First-principles data

Hf4Se5Te3 (P3m1), S substituting for Se (site 3 of 5), 1 in 15 by OFR2 (remark: doubtful: the average over energy may be far from the value at the Fermi level itself, and can even change the other way) => electronic DOS in a window of about ±0.4 eV centered on the Fermi energy 0.199 states/eV per atom
Cs5H4Br (C2/m), (110) surface, 13.0 Å film by PET-OMat-S (machine-learned potential) => surface energy 0.2 J/m²
(10-10) AlNiHf surface (P-62m), 5.9 Å thick film by DFT-PBEsol => surface energy 2.5 J/m²
KNaSn2Cl6 (R3), neutral Na-on-Sn antisite (3-fold site), 30-atom cell by DFT (r2SCAN) (remark: doubtful: the moment doesn't fit the electron count, so bands are partly filled on this k-mesh) => total magnetic moment per cell 0.556 Bohr magnetons, highest spin magnetic moment among all atomic sites 0.151 Bohr magnetons
MoWNbS<sub>6</sub> (P3m1) by optB88-vdW => electronic DOS in a window of about ±0.4 eV centered on the Fermi energy 0.259 states/eV per atom
Ruddlesden-Popper SnBa<sub>2</sub>O<sub>4</sub>, Ir<sub>Sn</sub>, 1 out of 5 by DFT-PBEsol => total magnetic moment per cell 1 Bohr magnetons, highest spin magnetic moment among all atomic sites 0.485 Bohr magnetons
Ga<sub>4</sub>CoBa (Pmma), Cu<sub>Co</sub>, 1 out of 4 by hybrid DFT (HSE06) => substitution energy E<sub>sub</sub> -0.3 eV
GaScN<sub>2</sub> (Cm) by hybrid DFT (HSE06) => shortest nearest-neighbor distance 1.893 Å